First-principles data

| compound | space group | theory | shear modulus (Hill average) [GPa] | Young's modulus (Hill average) [GPa] | highest zone-centre vibration of the computed cell [cm⁻¹] | energy of mixing from Ge3P4 and Si3P4 in the Fd-3m structure [meV/atom] | Poisson's ratio (Hill average) | longitudinal speed of sound in a polycrystal [km/s] |
|---|---|---|---|---|---|---|---|---|
| Si2GeP4 | Imma | MACE-MPA-0 (machine-learned potential) | 29.98 | 81.83 | 403.1 | 25.05 | 0.365 | 6.507 |